Computed values

Formula; System; Theory; Result; experimental value
δ1-molybdenum mononitride(11-20); 8.5 Å thin film; DFT-PBE; density of states within about 0.2 eV of the Fermi level 0.631 states/eV per atom; -
rock-salt hafnium nitride(001); 9.1 Å thin film; DFT-PBEsol; work function 2.26 eV; HfN (Fm-3m): work function = 3.7 eV
ruthenium; film with its surfaces parallel to the (0001) planes, t ≈ 9 Å, outermost Ru atoms replaced with Rh; DFT (r2SCAN); work function 5.10 eV; -
titanium; film with its surfaces parallel to the (0001) planes, t ≈ 12 Å, outermost Ti atoms replaced with Al; PBEsol+SOC; density of states within about 0.2 eV of the Fermi level 0.725 states/eV per atom; -